1. oxygen solute at the Σ3[1-10](112) symmetrical tilt grain boundary in body-centered cubic molybdenum, solute coverage of one atom per 0.73 nm²: r²SCAN (remark: this method missed its lab check) segregation energy at the most stable site, relative to an interstitial site in bulk Mo (negative = favorable segregation) -1.60 eV